Compound & Symmetry & Case & Theory & Remark & Principal ²⁹Si hyperfine value (smallest in size) [MHz] & Principal ²⁹Si hyperfine value (middle in size) [MHz] & Principal ²⁹Si hyperfine value (largest in size) [MHz] \\
\hline
4H-CSi & #186 & $\mathrm{B_{C}}$–$\mathrm{F_{i}}$ pair, 4H polytype, charge -1, spin 1/2, on the quasi-cubic site of C, about Cs symmetry, nucleus: Si with 3 C at 1.87 to 1.90 Å and 1 B at 1.91 Å, 1.91 Å from the atom with the most spin & HSE06 & this charge is never the stable one; the isotropic part lacks core polarization & -11.2 & -11.8 & -36.2 \\
ZrSiO4 & I41/amd & Al on Si's site next to Al on Si's site, charge -1, spin 1/2, about Cs symmetry, nucleus: Si with 4 O at 1.62 to 1.63 Å, 3.55 Å from the atom with the most spin, mean of 2 alike & HSE06 & this charge is never the stable one; the isotropic part lacks core polarization & 0.45 & 1.32 & 1.39 \\
zircon-type HfO$_{4}$Si & - & $\mathrm{Al_{Si}}$–$\mathrm{V_{O}}$ pair, charge 0, spin 1/2, about Cs symmetry, nucleus: Si with 4 O at 1.63 to 1.65 Å, 5.46 Å from the atom with the most spin & HSE06 & the isotropic part lacks core polarization & -16.9 & -17.0 & -19.0 \\
diamond cubic Si & - & $\mathrm{Bi_{Si}}$–$\mathrm{Te_{Si}}$ pair, charge 0, spin 1/2, about C3v symmetry, nucleus: Si with 4 Si at 2.36 Å, 4.48 Å from the atom with the most spin, mean of 3 alike, the higher in isotropic coupling's size of 2 such & HSE06 & probably depends on the cell's size; the isotropic part lacks core polarization & -21.0 & -21.4 & -21.5 \\